Calculated properties

| Formula | Case | Functional | Remark | Result |
|---|---|---|---|---|
| surface reaction CH3CH2I_ads → CH2CH2I_ads + H_ads on Mo(110) with 5.3 × 10¹⁴ cm⁻² of preadsorbed I | A = 1.12 nm² | RPBE//rev-vdW-DF2 | the barrier may be too high, as the path starts above the reactants' lowest state; the saddle is mainly another motion than the bond's breaking; further bonds break past the saddle; the reactant is unbound in this method, so this means little | ETS − EIS, with the adsorbed reactant as initial state 0.87 eV |
| decomposition of adsorbed Ni(cyclo[CCHCHCHCH])(CH2CHCH2) to adsorbed Ni(CH2CHCH2) and adsorbed cyclo[CCHCHCHCH] on the aluminum-terminated (100) surface of NiAl | - | optB88-vdW//rev-vdW-DF2 | the same calculation in rev-vdW-DF2 missed its lab check; an adsorbate's ring lies on the surface, and has nearly left its metal; the saddle has no imaginary mode on a rigid slab; close to its periodic image, so may depend on the cell's size | ETS − EIS, with the adsorbed reactant as initial state 0.42 eV |
| the reaction Ir(hfac)(CO)2* → Ir(hfac)(CO)* + CO* on Ir(111) precovered with 5.6 CO per nm² | 1.61 nm² cell, hfac: hexafluoroacetylacetonate | RPBE//rev-vdW-DF2 | the reactant is unbound in this method, so this means little | ETS − EIS, with the adsorbed reactant as initial state 0.32 eV |
| the reaction CHCHCCH* → CHCCHC* + H* on Rh(100) | - | optB88-vdW//rev-vdW-DF2 | the same calculation in rev-vdW-DF2 missed its lab check | ETS − EIS, with the adsorbed reactant as initial state 0.79 eV |
| the reaction Al(N(CH3)2)(Cp)* → Al(N(CH3)2)* + (Cp)* on Al/Cu-terminated θ-CuAl2(101) | - | r2SCAN+rVV10//rev-vdW-DF2 | the same calculation in rev-vdW-DF2 missed its lab check | ETS − EIS, with the adsorbed reactant as initial state 0.47 eV |
| reaction Ru(C6H6)(chd)* → Ru(C6H6)* + chd* on Al/Ru-terminated RuAl(110) | chd: 1,3-cyclohexadiene | r2SCAN+rVV10//rev-vdW-DF2 | the same calculation in rev-vdW-DF2 missed its lab check; the path may rise further; only an estimate, as no saddle converged; the slab's lower magnetic state isn't used | ETS − EIS, with the adsorbed reactant as initial state 1.29 eV; TS energy vs. gas-phase reactant 0.02 eV |
| reaction Ru(C2H5)Cp(CO)2* → Ru(cyclo[CCHCHCHCH])(C2H5)(CO)2* + H* on Ru(10-15) precovered with 4.1 C2H5 per nm² | A = 1.69 nm² | rev-vdW-DF2 | this method missed its lab check on clean surfaces' barriers; the barrier may be far too high, as the path may not begin at the reactant's lowest pose | ETS − EIS, with the adsorbed reactant as initial state 0.65 eV |
| reaction Ti(CH3)2Cp2* → Ti(CH3)2(Cp)* + (Cp)* on Si-terminated C54-TiSi2(111) precovered with 2.8 (Cp) per nm² | A = 1.82 nm² | r2SCAN+rVV10//rev-vdW-DF2 | the same calculation in rev-vdW-DF2 missed its lab check on clean surfaces' barriers | ETS − EIS, with the adsorbed reactant as initial state 2.22 eV; TS energy vs. gas-phase reactant 1.37 eV; ΔΔE_TS (covered − clean, each vs. gas phase) 0.87 eV |